GGA-PBEsol gives Co on the Si sublattice at the (113) twin in C54 TiSi2 (coverage of 1.4 solute atoms per nm², with c the longest axis and a the shortest) (remark: not checked against measurements) a segregation energy from the same sort of site in bulk TiSi2 (negative if bound) (most stable site) of -2.61 eV.